Calculated properties

With PBE0-D3(BJ)//ωB97X-D3(BJ), we obtain for the gas-phase reaction HfCpCl3 + cyclo[OSiH2OSiH2OSiH2OSiH2] → Hf(OSiH2OSiH2OSiH2OSiH2(cyclo[CHCHCHCHCH]))Cl3 (second reactant: a molecular model of a siloxane ring of four Si; surface modeled: silica) (remark: not checked against measurements; the new group bends back onto the metal, which a surface may not allow) a reaction enthalpy at 298 K of 51.5 kJ/mol.
With DD-PBE0, we obtain for O vacancy in amorphous In–Ga–O with a cation ratio In:Ga of 1:1 (Δμ = 0 relative to ½O2, EF = CBM, sample 4 with 180 atoms) (remark: a learned potential made the glass; not checked against measurements; corrected for the glass's own relaxation) a formation energy at the most stable site (charge +2) of 2.96 eV.
With r2SCAN+rVV10, we obtain for a shorted metal-ferroelectric-metal structure of Pca2_1 Hf0.5Zr0.5O2(001) with Ti-terminated TiN(111) as top and bottom electrodes (NaCl-type TiN strained onto a cation-ordered film of 10 cation planes, sharp-interface monodomain model, polarization relative to the cubic CaF₂-type structure) (remark: not checked against measurements; the film became distorted at an interface) an out-of-plane electric field in the film (negative if it opposes the polarization) of -1.6 MV/cm.
Calculations on the gas-phase dissociative ionization e⁻ + SiEtF3 → SiEtF2 + F⁺ + 2 e⁻ with PBE0-D3(BJ)//ωB97X-D3(BJ) (remark: not checked against measurements) yield a thermochemical threshold energy at 0 K of 24.19 eV.
Calculations on the etch step *MoCl4 + *Cl → MoCl5(g) (the Mo is an adatom, and takes Cl from the terrace) on Mo(110) whose terrace holds 3.6 Cl atoms per nm² (1.12 nm² supercell) with r2SCAN+rVV10 (remark: not checked against measurements; a structure isn't fully relaxed; its electronic state is in doubt; the open-shell product is less sure) yield a desorption energy of the gaseous product (from its lowest adsorbed form found) of 6.75 eV.
With PBEsol ΔSCF on HSE06 geometries, we obtain for an In atom (bonded to 4 O at 2.06 to 2.31 Å and 1 N at 2.13 Å; bonded to the added N; 2.4 Å into the amorphous In2O3 from the interface) at an O vacancy with added NH (charge +2; 1.3 Å into the amorphous In2O3 from the interface) in a stack of a-HfO2 on a-In2O3 (remark: atoms' shifts narrowly missed their lab check; one small model of the interface; includes a wider rearrangement of the stack) a core-level In 3d binding-energy shift (relative to the mean line inside the amorphous In2O3 without the defect) of 0.03 eV, an initial-state part of the In 3d shift (relative to the mean line inside the amorphous In2O3 without the defect) of 0.05 eV and a final-state (screening) part of the In 3d shift (relative to the mean line inside the amorphous In2O3 without the defect) of -0.02 eV.
With r2SCAN-D4//ωB97X-D3(BJ), we obtain for gaseous Si(OEt)⁻ (triplet, anion of: ethoxosilicon) (remark: the singlet is spin-contaminated, so the true gap is probably about twice this) an electronic energy of the singlet relative to the triplet of 0.14 eV.
With hybrid DFT (HSE06), we obtain for Hf0.5Zr0.5O2 in the tetragonal P42/nmc structure with La replacing 6.25% of the cations and F replacing 3.12% of the anions (fully relaxed, single Hf15Zr15La2O62F2 SQS) (remark: not checked against measurements; the tetragonal cell is distorted, and is tetragonal only on average) a shortest edge of the pseudocubic cell of 5.116 Å, a middle edge of the pseudocubic cell of 5.127 Å and a longest edge of the pseudocubic cell of 5.239 Å.
Calculations on the gas-phase dissociative ionization e⁻ + PHCl2 → PCl2 + H⁺ + 2 e⁻ with B2GP-PLYP-D3(BJ)//ωB97X-D3(BJ) (remark: not checked against measurements) yield a thermochemical threshold energy at 0 K of 16.53 eV.
Calculations on the reaction 11 Al3Ti(s) + Ti(CH3CH(CH3)O)4(g) → 4/3 Al2O3(s) + 12 TiC(s) + 91/3 Al(s) + 14 H2(g) with optB88-vdW//rev-vdW-DF2 (remark: this method missed its lab check, putting depositions too far uphill) yield an electronic reaction energy of -9.65 eV, a reaction free energy with each gas at 1 bar (200 °C) of -20.14 eV, a reaction free energy with each gas at 1 bar (300 °C) of -21.63 eV and a reaction free energy with each gas at 1 bar (400 °C) of -23.14 eV.
With optB88-vdW//rev-vdW-DF2, we obtain for the reaction Ir(MeCp)(chd)* + H* → Ir(chd)* + MeCpH* on Ir(111) (MeCpH: 1-methylcyclopentadiene, chd: 1,3-cyclohexadiene) (remark: the same calculation in rev-vdW-DF2 missed its lab check; only an estimate, as no saddle converged) an activation barrier from the separately adsorbed reactants of 1.10 eV.
Calculations on a Zn atom (bonded to 4 O; 2.42 Å from the defect) at interstitial H (charge -1; as a hydroxyl; nearest metals Zn at 2.4 Å, Zn at 2.4 Å, Zn at 2.5 Å, In at 2.8 Å and In at 2.9 Å) in In-Ga-Zn oxide (amorphous, 3:1:2 metal atomic ratio) with DFT (r2SCAN) (remark: such values missed their lab check; a learned potential made the glass; metals trap two of the electrons, and in HSE06 such forms are almost never as stable as charge +1) yield a quadrupole coupling C_Q of ⁶⁷Zn of 21.2 MHz and a field-gradient asymmetry η of 0.43.
Calculations on anti-aligned bilayer PtSe2 under interlayer sliding (initial stacking AbC AcB, final stacking AbC BaC) (biaxial strain of -2%, stacking sequence read from the bottom up, capital letters denote anions) with optB86b-vdW (remark: not checked against measurements; sensitive to the choice of valence shells) yield an interlayer binding energy of 23.90 meV/Å², a sliding barrier of 26.37 meV per unit cell, a sliding barrier per area of 2.304 meV/Å² and a peak interlayer shear stress of 561 MPa.
Calculations on a recoiling As atom in gallium(III) arsenide (F-43m) (individual trajectory, 144-atom cell, T = 0 K, struck atom bound to 4 Ga atoms and given 11.9 eV of kinetic energy, directed about 3° from [111] and 68° from the direction of a bonding partner, Ga atom 4.2 Å forward along the recoil axis at a lateral offset of 2.1 Å) with DFT (r2SCAN) (remark: not checked against measurements) yield a potential energy over the perfect crystal's (at the trajectory's highest frame) of 10.69 eV.
With PBEsol ΔSCF on r2SCAN+rVV10 geometries, we obtain for a surface O atom (bonded to 5 Al; 2.2 Å below the adsorbate-free surface's top heavy atom; one of 2 alike) beside reacted SiF2 (split into Si (on O) and 2 × F (on Al)) on clean (0001) face of Al2O3 in the alpha phase (θ = 0.73 nm⁻²) (remark: its lab check passed, but had no case like this; other products may be lower) a core-level O 1s binding energy (from the vacuum level of the adsorbate-free surface, calibrated to one measured line) of 535.83 eV and a core-level O 1s binding-energy shift (relative to the substrate's own line) of 0.37 eV.
With r2SCAN+rVV10, we obtain for the reaction O-H* + O-Hf(NEtMe)3* → (O)2Hf(NEtMe)2* + HNEtMe (later ligand exchange; following O-H* + Hf(NEtMe)4 → O-Hf(NEtMe)3* + HNEtMe; the grafted Hf is bonded to two O of the surface) on amorphous InGaZnO4 with 6.9 OH per nm² (1.16 nm² cell) (remark: one patch of a glass that a learned potential made) a zero-point correction to the activation barrier (from the start of the path) of -0.11 eV.